Computed values

- Ta4TiVN6 (space group P-6): r²SCAN electron-phonon resistivity at 300 K 24.3 uOhm cm
- AlB2-type ScB2 (space group P6/mmm): PBEsol electron-phonon resistivity at 300 K 7.6 uOhm cm; vs measured: resistivity 55 μΩ cm (293 K, approximate, read from a figure)
- Ta2NbMo3C3 (space group P3m1, no. 156): PBEsol electron-phonon resistivity at 300 K 12.7 uOhm cm
- TiMoIr3Co3 (space group P-4m2, no. 115): PBEsol electron-phonon resistivity at 300 K 14.7 uOhm cm
- YCu2Sn (space group Fm-3m): PBEsol electron-phonon resistivity at 300 K 13.2 uOhm cm
- IrAu3 (space group I4/mmm), on the lattice of IrPt3: r²SCAN electron-phonon resistivity at 300 K 10.9 uOhm cm
- ScHf3N4 (space group Pm-3m, no. 221): PBEsol electron-phonon resistivity at 300 K 10.1 uOhm cm
- D019 MoIr3: r²SCAN electron-phonon resistivity at 300 K 14.9 uOhm cm
- Mg7Zn (space group Fm-3m, no. 225): r²SCAN electron-phonon resistivity at 300 K 6.0 uOhm cm
- ScCuCoGa (space group F-43m): r²SCAN (remark: doubtful: a missing or small moment may come from starting with too little spin, or none) electron-phonon resistivity at 300 K 33.5 uOhm cm
- WIr2Si2 (space group P-3m1, no. 164): PBEsol electron-phonon resistivity at 300 K 34.6 uOhm cm
- CaPdCuZn (space group R3m, no. 160): PBEsol electron-phonon resistivity at 300 K 8.7 uOhm cm
- HfTi3C2 (space group Pm): PBEsol electron-phonon resistivity at 300 K 29.9 uOhm cm
- NbVB2 (space group Pmc21, no. 26): PBEsol electron-phonon resistivity at 300 K 13.6 uOhm cm
- Sr2RhAl (space group R3m, no. 160): r²SCAN electron-phonon resistivity at 300 K 20.1 uOhm cm
- CaCuO2 (space group P4/mmm), +1.6% biaxial strain in the (110) plane: r²SCAN electron-phonon resistivity at 300 K 7.2 uOhm cm
- Mo7Al (space group Cmmm): PBEsol electron-phonon resistivity at 300 K 24.8 uOhm cm
- ScCu4Al (space group F-43m): PBEsol (remark: doubtful) electron-phonon resistivity at 300 K 34.0 uOhm cm
- niobium gallium carbide MAX phase: r²SCAN electron-phonon resistivity at 300 K 23.8 uOhm cm
- Hf2Ag (space group I4/mmm): PBEsol electron-phonon resistivity at 300 K 18.6 uOhm cm
- Cu3Ag3Al2 (space group P-62m, no. 189): PBEsol electron-phonon resistivity at 300 K 8.0 uOhm cm
- NbWSi (space group Fmmm, no. 69), keeping the HfWSi lattice: r²SCAN electron-phonon resistivity at 300 K 68.2 uOhm cm
- InSb2 (space group P-3m1, no. 164): PBEsol electron-phonon resistivity at 300 K 17.4 uOhm cm
- In2Pd3Zn (space group P4/mmm), on the lattice of Mg2Pd3Zn: PBEsol electron-phonon resistivity at 300 K 8.6 uOhm cm